Computed values

| Compound | Symmetry | Case | Method | Remark | Result |
|---|---|---|---|---|---|
| ScAgSe₂ | P4̄2₁m | - | hybrid DFT (HSE06) | - | calculated widest gap near the Fermi level 1.400 eV; calculated gap between filled and empty levels 1.400 eV |
| strontium nickelate (SrNiO₃) | Pnma | (001) surface plane, d_slab = 5.3 Å | HISS | doubtful: this k-mesh is coarse for a metal | ionization potential 7.07 eV |
| TiNb₂Sn(110) surface | F4̄3m | d_slab = 9.3 Å | DFT (r2SCAN) | - | mean distance to the nearest neighbour 2.798 Å; distance between the film's outermost nuclei 7.307 Å; shortest distance between two atoms 2.718 Å |
| TiCo₂Al | - | (100) thin film, with a thickness of about 9 Å, orientation given in the ordered crystal's own axes | DFT (PBEsol) | doubtful: the cells may be in different spin or electronic states, so their differences needn't come from the stated change | work function 4.46 eV |
| nickel(II) selenide (NiSe) | P6₃/m | - | r²SCAN+rVV10 | - | density of states within about 0.4 eV of the Fermi level 0.661 states/eV per atom |
| Ni3GeSi2 | P21/m | neutral Ge-on-Ni antisite (next to 2 Ge, 4 Ni and 4 Si), 24-atom cell | DFT (r2SCAN) | - | mean outward shift of the defect site's first shell of neighbours 0.092 Å; largest shift of a host atom 0.288 Å |
| yttrium tetraboride (YB₄) | P4/mbm | Cl_B center (site 2 of 3), substitution level 1/32 | DFT (r2SCAN) | - | lattice constant a 7.174 Å; lattice constant c 4.084 Å; mean distance from the doped site to its 3 nearest neighbours 2.023 Å; change in volume per atom 3.621 % |
| Zn₇S₆Te | R3m | Te_Zn⁰ center (site 2 of 7), supercell of 42 atoms | DFT (r2SCAN) | - | mean outward shift of the defect site's first shell of neighbours 0.349 Å; largest shift of a host atom 0.388 Å |
| MgRhIn₂(001) surface | Cmcm | d_slab = 4.2 Å | hybrid DFT (HSE06) | - | calculated band gap 0.00 eV |
| HfSnPtS6 | - | Bi substituting for Pt in a sheet, 1 in 4 | DFT (LDA) | doubtful: it includes the strain energy of another functional's geometry | substitution energy 1.30 eV |
| MgLu2Ge2 | P4/mbm | - | DFT (LDA) | doubtful: it includes the strain energy of another functional's geometry | energy of formation -0.76 eV per atom |
| Cs₂PdSe₂ | Immm | - | HSEsol | - | shear modulus (Hill average) 11.72 GPa; Young's modulus (Hill average) 31.17 GPa; Poisson's ratio (Hill average) 0.330; longitudinal speed of sound in a polycrystal 2.857 km/s; transverse speed of sound in a polycrystal 1.440 km/s; elastic Debye temperature 152.8 K |